When the (100) orthorhombic La₂Cu₂Ti₃O₁₀ surface (space group Cmce, orthorhombic) is calculated with r2SCAN meta-GGA, the surface energy is 0.7 J/m².

When the (102) tetragonal GaB₃As₄ surface (space group I4̄2m, tetragonal) is calculated with r2SCAN+rVV10, the ionization potential is 5.2 eV.

When the (101̄1) hexagonal LuSc₂N surface (space group P6₃/mmc, hexagonal) is calculated with r2SCAN meta-GGA, the surface energy is 1.5 J/m².

When monoclinic Cs₅BiO₄ (space group C2/m, monoclinic) is calculated with r2SCAN+rVV10, the density is 5.26 g/cm³, the energy above competing phases is 63 meV/atom and the cohesive energy is 3.14 eV/atom.

When rhombohedral ordered Hf₀.₅Ti₀.₅C (space group R3̄m, rhombohedral) is calculated with DFT (PBEsol), the shear modulus is 185 GPa and the Young's modulus is 447 GPa.

When a copper dopant on a beryllium site (Cu_Be) in orthorhombic MgBeTe₂ (space group Pna2₁, orthorhombic) is calculated with the study of a defect (r2SCAN, against HSE06's band edges, with one trapped carrier's self-interaction removed), the defect's formation energy in mid-gap, under the growth that favours it is -0.23 eV.

When V3Ni9Cu3Ga (space group P21/m) is calculated with r2SCAN meta-GGA, the bulk modulus is 212 GPa.

We ran HSE06 hybrid DFT on hexagonal Na₄Mo₃As₃H (space group P6₃/m, hexagonal) and found that its computed band gap is 0.3 eV.

We ran r2SCAN meta-GGA on orthorhombic NdPdGa (space group Pnma, orthorhombic) and found that its formation energy is -0.9 eV per atom.

When orthorhombic MgZn₂O₃ (space group Cmc2₁, orthorhombic) is calculated with r2SCAN meta-GGA, the density is 4.76 g/cm³, the energy above competing phases is 33 meV/atom and the cohesive energy is 4.24 eV/atom.

When the (010) orthorhombic La₃GaN surface (space group Imma, orthorhombic) is calculated with r2SCAN meta-GGA, the surface energy is 0.8 J/m².

We ran optB86b-vdW on hexagonal ordered Ga₀.₅Al₀.₅Te (space group P6₃mc, hexagonal) and found that its formation energy is -0.4 eV per atom.

We ran r2SCAN+U on orthorhombic Ba₃ScTi₂O₉ (space group Cmcm, orthorhombic) and found that its largest atomic moment is 0.44 μB, its magnetisation is 0.00 T and its lead of parallel spins over the best other order is -2 meV per magnetic atom.

When the (101̄0) trigonal Ba₃HfTi₂O₉ surface (space group P3̄m1, trigonal) (slab: large) is calculated with the study of adsorption in HSE06+D4 (starting from r2SCAN's structures), the adsorption energy of CO by HSE06+D4 is -0.31 eV.

We ran r2SCAN+rVV10 on the (310) cubic AgTe₃ surface (space group Im3̄m, cubic) (remark: perhaps lowered by a distortion) and found that its surface energy is 0.4 J/m².

When the (0001) surface of CuBeTe2 (space group P-3m1) is calculated with r2SCAN meta-GGA, the adsorption energy of H by r2SCAN is 0.00 eV, the adsorption energy of CO by r2SCAN is -0.36 eV and the adsorption energy of H less that of CO by r2SCAN is 0.36 eV.

When monoclinic Hf₆N₅ (space group C2/m, monoclinic) is calculated with r2SCAN meta-GGA, the density is 13.66 g/cm³, the energy above competing phases is 39 meV/atom, the cohesive energy is 7.39 eV/atom and the states at Fermi level is 0.33 per eV per atom.

When monoclinic Ca₇Zn₁₆SiSb₁₆ (space group C2/m, monoclinic) is calculated with HSEsol, the formation energy is -0.5 eV per atom.

When cubic ordered Mg₀.₇₅Zn₀.₂₅O (space group Pm3̄m, cubic) is calculated with HISS, the computed band gap by HISS is 5.28 eV and the computed excess of the least direct gap over the band gap by HISS is 1.19 eV.

When orthorhombic Li₂HgSiO₄ (space group Pmn2₁, orthorhombic) is calculated with QSGW, the least direct gap by QSGW is 5.77 eV.

When NaTeOF5 (space group P-1) is calculated with HSE06 hybrid DFT, the computed least direct gap is 4.34 eV and the computed band gap with spin-orbit coupling is 4.34 eV.

We ran DD-r2SCANH with spin-orbit coupling on monoclinic NaYP₂S₆ (space group C2, monoclinic) and found that its computed band gap is 4.2 eV.

When the (102) tetragonal Gd₄Cu₂O surface (space group I4/mmm, tetragonal) is calculated with r2SCAN meta-GGA, the work function is 2.8 eV.

When tetragonal Sr₇PtSn₈O₂₄ (space group P4/mmm, tetragonal) is calculated with r2SCANh, the computed band gap is 2.1 eV.